Computed values

| Formula | Space group | System | observed | Functional | Remark | Ionisation energy [eV] |
|---|---|---|---|---|---|---|
| Sr<sub>3</sub>BCNCl<sub>2</sub> | Pnma | (100) surface, outermost layer Cl, subsurface Cl, from the bulk band edges | - | DFT-r2SCAN | - | 4.56 |
| B2 CsI | - | (100) surface, outermost layer a half-occupied layer of I, subsurface Cs, from the bulk band edges | CsI (Pm-3m): ionisation energy = 6.4 eV (photoemission threshold) | r²SCAN+rVV10 | - | 7.06 |
| SrCaF<sub>4</sub> | R-3m | (0001) surface, outermost layer F, subsurface Sr, from the bulk band edges | - | DFT-HSE06 | - | 9.27 |
| CaBi<sub>2</sub>PdO<sub>6</sub> | R3 | (01-12) surface, outermost layer O, subsurface O and 2 Bi, from the bulk band edges | - | DFT-r2SCAN | - | 4.86 |
| C10H8N14Zn | P-1 | (001) surface, ending in H over N, from the bulk band edges | - | r²SCAN+rVV10 | - | 5.41 |
| LaNiO<sub>2</sub>(O<sub>2</sub>) | P-1 | (011) surface, outermost layer O, subsurface LaNi, from the bulk band edges | - | r²SCAN+U | - | 5.25 |
| Cs<sub>3</sub>Cr<sub>2</sub>Br<sub>9</sub> | P6<sub>3</sub>/mmc | (10-10) surface, outermost layer a half-occupied layer of Cs, subsurface Br, from the bulk band edges | - | r²SCAN+U+rVV10 | - | 6.05 |
| PtSnS<sub>4</sub> | P2/m | (001) surface, outermost layer S, subsurface S and PtSn, from the bulk band edges | - | DFT-HSE06 | - | 6.55 |
| ZnFeF<sub>4</sub> | Cmmm | (110) surface, outermost layer F, subsurface Zn, from the bulk band edges | - | r²SCAN+U | - | 6.19 |
| CaTa<sub>2</sub>O<sub>6</sub> | Pnma | (100) surface, outermost layer 2 O, subsurface Ca, from the bulk band edges | - | DFT-HSE06 | - | 8.42 |
| 1:2 ordered perovskite Ba<sub>3</sub>ZnTa<sub>2</sub>O<sub>9</sub> | - | (10-11) surface, outermost layer a half-occupied layer of ZnO<sub>2</sub>, subsurface BaO, from the bulk band edges | - | DFT-HSE06 | - | 6.37 |
| Pr<sub>3</sub>AsS<sub>5</sub>Cl<sub>2</sub> | Cc | (010) surface, outermost layer 2 Cl, subsurface 3 Pr, As and 2 S, from the bulk band edges | - | DFT-HSE06 | 4f levels left out | 6.17 |